Computed values

Calculations on an YbHgSn(112̄0) slab (space group #186) (film thickness 9.6 Å) with HSE06 (remark: doubtful: the cells may differ in a second way, such as a distortion that only some of them made, so their differences needn't come from the stated change) yield an average DOS within approximately ±0.2 eV of the Fermi level of 0.420 states/eV per atom.
Calculations on Li₃SmBi₂ (space group #164) with PBEsol+U+SOC yield a magnetic moment of 0.9 μB/atom.
Calculations on CaRhAl₁₁ (space group #2) with PBEsol yield an average DOS within approximately ±0.4 eV of the Fermi level of 0.374 states/eV per atom.
Calculations on La substituting for Sr in CsSrCO3F (space group Amm2) (1 in 4) with WC (remark: doubtful: the moment doesn't fit the electron count, so bands are partly filled on this k-mesh) yield a net spin magnetisation per cell of 0.628 Bohr magnetons and a maximum atom-resolved spin moment of 0.291 Bohr magnetons.
Calculations on a substitutional vanadium impurity at the zirconium site (site 2 of 3) in ordered Hf₀.₆₂₅Zr₀.₃₇₅C (space group #156) (1 out of 9) with PBEsol yield an average DOS within approximately ±0.4 eV of the Fermi level of 0.211 states/eV per atom.
With HSE06, we obtain for a neutral S-on-Te antisite (site 2 of 3) in WMo3S2Te6 (space group Pmm2) (24-atom cell, from the pure elements) (remark: doubtful: it includes the strain energy of another functional's geometry) an energy of formation of -0.6 eV.
Calculations on Nb₃VMo₂Al₂ (space group #5) with PET-OMAD-S (machine-learned potential) yield a bulk modulus B_0 of 167 GPa.
Calculations on a neutral hafnium monovacancy (next to 4 C and 2 N) in HfZrCN (space group #119) (relative to the pure elements, supercell of 32 atoms) with HSE06 (remark: doubtful: it includes the strain energy of another functional's geometry) yield an energy of formation of 6.6 eV.
With r2SCAN, we obtain for the (10-10) surface of SrNiCu2 (space group R-3m) (5.9 Å film) a WF of 3.4 eV.
With HSE06, we obtain for a PtPd₂Cu(010) slab (space group #63) (film thickness 7.7 Å) a WF of 5.2 eV.
Calculations on a (100) surface slab of ScHfCu (t ≈ 8 Å, outermost Cu atoms replaced with Ni) with r2SCAN yield a magnetic moment of 0.1 μB/atom.
Calculations on the (100) surface of HfPt8 (space group I4/mmm) (12.6 Å film) with HSE06 yield an average DOS within approximately ±0.2 eV of the Fermi level of 0.765 states/eV per atom.
Calculations on a substitutional lithium impurity at the niobium site in Nb₃S₄ (space group #176) (1 out of 12) with PBEsol yield an average DOS within approximately ±0.4 eV of the Fermi level of 0.405 states/eV per atom.
With PBEsol, we obtain for IrAl₃ (space group #194) an enthalpy of formation of -0.7 eV atom⁻¹.
Calculations on RuCo₅Cu₂ (space group #187) with PBEsol yield a bulk modulus B_0 of 228 GPa.
Calculations on the (11-20) surface of CsAuF6 (space group R-3m) (12.1 Å film) with PBEsol+D3 yield an IP of 8.5 eV.
With PBEsol, we obtain for Cu₂NiAsS₄ (space group #121) a lowest zone-center optical phonon frequency (negative if imaginary) of 88.80 cm⁻¹.
With HSE06, we obtain for a neutral copper antisite on the titanium site in TiCuAl₆ (space group #65) (32 atoms per supercell) an average DOS within approximately ±0.4 eV of the Fermi level of 0.299 states/eV per atom.
With r²SCAN+D4, we obtain for an isolated sheet of SbSeCl (space group #166) (3-layer) a m_h* (harmonic average over directions) of 2.149 m_e.
Calculations on Al₂In₄PAs₅ (space group #1) with r2SCAN yield an electron band mass of 0.07 m_e.
With PET-OMAD-S (machine-learned potential), we obtain for a neutral palladium monovacancy (site 2 of 5) in Hf₃Pd₁₂Ag (space group #123) (relative to the pure elements, supercell of 32 atoms) an energy of formation of 1.5 eV.
With HSE06, we obtain for a ZnIn₂SnSb₄(100) slab (space group #121) (film thickness 6.4 Å) an IP of 5.1 eV.
Calculations on NbNi₁₄Zn (space group #123) with r2SCAN yield an average DOS within approximately ±0.4 eV of the Fermi level of 0.968 states/eV per atom, a near-E_F spin polarization of -66.52 % and a maximum atom-resolved spin moment of 0.984 Bohr magnetons.
Calculations on KRuO₃ (space group #14) with MACE-MPA-0 (machine-learned potential) yield an enthalpy of formation of -1.4 eV atom⁻¹.